Simulation summary

## cubic RuCoTiGe [F4̄3m]
r2SCAN results
reflectance (450 nm): 55 %
reflectance (550 nm): 49 %
reflectance (633 nm): 42 %
reflectance (650 nm): 43 %

## triclinic C₂H₇O₈P₂Yb [P1̄]
r²SCAN+rVV10 results
mean Bader basin volume (Yb): 12.5 Å³
mean Bader basin volume (H): 3.8 Å³
mean Bader basin volume (C): 9.1 Å³
mean Bader basin volume (P): 3.5 Å³
mean Bader basin volume (O): 16.8 Å³

## orthorhombic CuMo₅Nb₆ [Immm]
r2SCAN results
colour CIELAB (L*): 83
colour CIELAB (a*): 1
colour CIELAB (b*): 5
colour CIELAB (C*): 5

## monoclinic RhNiBi₂O₆ [P2₁/c]
r²SCAN+U results
magnetisation: 0.097 T
spin polarisation at Fermi level: 75 %

## tetragonal V₅NbSb₂ [P4̄m2]
r2SCAN results
elastic constant (C11): 354 GPa
elastic constant (C12): 95.2 GPa
elastic constant (C13): 109 GPa
elastic constant (C33): 313 GPa
elastic constant (C44): 62.6 GPa
elastic constant (C66): 78.3 GPa

## RbSH [P21/m]
r²SCAN+rVV10 results
hole mass (along b): 1.5 m_e
hole mass (at 2° from the normal to the bc plane): 2.0 m_e
hole mass (at 2° from c): 2.9 m_e

## monoclinic Pd₃NiTi₂ZrAs₄ [Pm]
r2SCAN results
field gradient Vzz (Zr): -2.77 ×10²¹ V/m²
field gradient's asymmetry (Zr): 0.04
quadrupole coupling size (Zr): 11.8 MHz
highest NQR line (Zr): 3.53 MHz
field gradient Vzz (Ni): 0.89 ×10²¹ V/m²
field gradient's asymmetry (Ni): 0.17

## monoclinic C₈H₁₈Cl₃FeN₂O₆ [C2]
r²SCAN+U+rVV10 results
nearest neighbours (Fe–Cl): 2.31 Å

## rhombohedral SnNp₃Cs₃S₈ [R3̄m]
r²SCAN+rVV10 results
magnetic moment: 0.00 μB per atom

## rhombohedral SnAu₃Sc₄ [R3̄m]
r2SCAN results
field gradient Vzz (Sn): 4.46 ×10²¹ V/m²
field gradient's asymmetry (Sn): 0.00

## InAl2F9 [P321]
r2SCAN results
electrons per atom (filled shells, F 2p): 5.7
band centre from the valence band top (filled shells, F 2p): -1.67 eV

## CaLaCuAg [F-43m]
r2SCAN results
permittivity at 633 nm (ε1): 0.31
permittivity at 633 nm (ε2): 7.3

## Pd6ZnBi [P4/mmm]
r2SCAN results
states at Fermi level with spin-orbit coupling: 0.73 per eV per atom

## rhombohedral Sr₃SbO₆ [R3̄]
HSE06 results
sizes of the largest moments within atomic spheres (O): 0.16 μB

## tetragonal In₃CuMg₁₂ [P4/mmm]
r2SCAN results
mean Bader charge (Mg): 1.04 e
mean Bader charge (Cu): -2.72 e
mean Bader charge (In): -3.27 e

## tetragonal InPt₂CaSi [P4/nmm]
r2SCAN results
colour CIELAB (L*): 84
colour CIELAB (a*): -2
colour CIELAB (b*): 13
colour CIELAB (C*): 13

## monoclinic YLa₂SrS₄ [P2/m]
r2SCAN results
mean Bader charge (Sr): 1.42 e
mean Bader charge (La): 1.56 e
mean Bader charge (Y): 1.83 e
mean Bader charge (S): -1.59 e

## rhombohedral ZnCuRhLa [R3m]
r2SCAN results
plasma frequency: 3.96 eV
rms Fermi velocity: 5.02 ×10⁵ m/s
resistivity times mean free path: 16.9 ×10⁻¹⁶ Ω m²
lowest plasma frequency: 2.97 eV
highest plasma frequency: 4.37 eV
resistivity times mean free path along best axis: 14.4 ×10⁻¹⁶ Ω m²

## tetragonal CuPt₁₅Ni₄ [P4/mmm]
r2SCAN results
states at Fermi level with spin-orbit coupling: 1.21 per eV per atom
cohesive energy with spin-orbit coupling: 5.05 eV/atom

## monoclinic C₁₃H₁₁ClO₃ [P2₁]
HSE06 results
calculated band gap: 3.15 eV

## monoclinic C₂₂H₂₇Cl₂NPb [C2]
HSE06 results
calculated least direct gap: 5.22 eV
calculated band gap with spin-orbit coupling: 5.13 eV
calculated least direct gap with spin-orbit coupling: 5.19 eV

## tetragonal Bi₈Pd₃Ca₄ [P4̄m2]
r²SCAN+rVV10 results
absorption of a small sphere in water (400 to 700 nm): 33 μm²/μm³
absorption of a small sphere in water (700 to 1350 nm): 3.6 μm²/μm³

## ZrNbCu2Ge4 [P4mm]
r2SCAN results
interband ε2 (0.5 eV): 20
interband ε2 (0.75 eV): 29
interband ε2 (1 eV): 33
interband ε2 (1.25 eV): 31
interband ε2 (1.5 eV): 35
interband ε2 (2 eV): 29

## trigonal MoWTe₃Se [P3m1]
r²SCAN+rVV10 results
energy above hull: 34 meV/atom
cohesive energy: 4.40 eV/atom
density: 8.44 g/cm³
formation energy with spin-orbit coupling: -0.283 eV/atom

## cubic Pd₂₀Sr₃Si₆ [Fm3̄m]
r2SCAN results
permittivity at 633 nm (ε1): -6.3
permittivity at 633 nm (ε2): 16

## tetragonal InZnBa₄ [P4/mmm]
r²SCAN+rVV10 results
permittivity at 633 nm (ε1): -5.1
permittivity at 633 nm (ε2): 11

## rhombohedral Al₆NiY₂Si₄ [R3̄m]
r2SCAN results
plasma frequency: 3.73 eV
rms Fermi velocity: 6.87 ×10⁵ m/s
resistivity times mean free path: 25.7 ×10⁻¹⁶ Ω m²
lowest plasma frequency: 2.06 eV
highest plasma frequency: 4.33 eV
resistivity times mean free path along best axis: 19.4 ×10⁻¹⁶ Ω m²

## monoclinic FrHBr₂ [C2/c]
r²SCAN+rVV10 results
volume: 39.3 Å³ per atom

## orthorhombic NH₄BePO₄ [Pna2₁]
r2SCAN results
electron density of states mass: 0.54 m_e
effective density of conduction states at 300 K: 1e+19 per cm³
distance to the next conduction band: 1.45 eV
hole mass: 3.9 m_e
hole density of states mass: 4.5 m_e
effective density of valence states at 300 K: 2.4e+20 per cm³

## orthorhombic FeK₂Se₂ [Ibam]
r²SCAN+rVV10 results
field gradient Vzz (Se): -5.62 ×10²¹ V/m²
field gradient's asymmetry (Se): 0.13

## tetragonal AgPt₂Rh [P4/mmm]
r2SCAN results
states at Fermi level with spin-orbit coupling: 0.96 per eV per atom

## SrMgAlSn2 [I-4m2]
r2SCAN results
field gradient Vzz (Sr): 2.18 ×10²¹ V/m²
field gradient's asymmetry (Sr): 0.00
quadrupole coupling size (Sr): 16.1 MHz
highest NQR line (Sr): 2.68 MHz
field gradient Vzz (Mg): -0.18 ×10²¹ V/m²
field gradient's asymmetry (Mg): 0.00